crystal  system  theory  tellurium–carbon bond length [Å]
gaseous bis(tert-butyl)tellurium (Te(tBu)2)  Te atom (bonded to 2 C), isolated molecule  r2SCAN+rVV10  2.21